DFT results

PtCo<sub>2</sub>FeB<sub>4</sub> (Pm) was studied in DFT-PBEsol (remark: doubtful), where its N(E) within ~0.2 eV of E<sub>F</sub> equals 0.240 states/eV per atom. Within PW91, Ga<sub>2</sub>Ni<sub>2</sub>LuC (I4/mmm) is found to have a N(E) within ~0.2 eV of E<sub>F</sub> of 0.460 states/eV per atom. CuMg<sub>2</sub>O<sub>3</sub> (Immm) (under uniaxial strain of +1.6% in the [010] direction) was studied in WC, where its N(E) within ~0.2 eV of E<sub>F</sub> equals 0.484 states/eV per atom, its spin polarization near the Fermi level equals -69.13 % and its largest local magnetic moment (spin contribution) equals 0.555 Bohr magnetons. Within WC, WSe<sub>3</sub> (Pm-3m) is found to have a N(E) within ~0.2 eV of E<sub>F</sub> of 0.703 states/eV per atom and a Fermi velocity averaged over the Fermi surface of 5.961 10⁵ m/s. Within PBEsol+SOC, B1 HfN is found to have a N(E) within ~0.2 eV of E<sub>F</sub> of 0.298 states/eV per atom and a Fermi velocity averaged over the Fermi surface of 10.86 10⁵ m/s. Within PBE+rVV10L, Li4CaCdSi2 (R-3m) is found to have a N(E) within ~0.2 eV of E<sub>F</sub> of 0.202 states/eV per atom. Within DFT-PBE, Ta<sub>5</sub>CN<sub>4</sub> (R-3m) is found to have a N(E) within ~0.2 eV of E<sub>F</sub> of 0.373 states/eV per atom. Within r2SCAN+rVV10, Ta (Fm-3m) is found to have a N(E) within ~0.2 eV of E<sub>F</sub> of 1.095 states/eV per atom and a Fermi velocity averaged over the Fermi surface of 5.899 10⁵ m/s. Pt3PdSi4 (Pm) (+2% uniaxial strain along [100]) was studied in r2SCAN+rVV10, where its N(E) within ~0.2 eV of E<sub>F</sub> equals 0.240 states/eV per atom. Sb<sub>2</sub>GaP<sub>3</sub> (P3m1) (cell parameters taken from In<sub>2</sub>GaP<sub>3</sub>) was studied in DFT-PBEsol, where its N(E) within ~0.2 eV of E<sub>F</sub> equals 0.484 states/eV per atom. delta-WN was studied in DFT (r2SCAN), where its N(E) within ~0.2 eV of E<sub>F</sub> equals 0.503 states/eV per atom and its Fermi velocity averaged over the Fermi surface equals 7.221 10⁵ m/s. Within DFT-PBE, Ti<sub>2</sub>NbHfSi<sub>4</sub> (Pmmm) is found to have a N(E) within ~0.2 eV of E<sub>F</sub> of 0.584 states/eV per atom.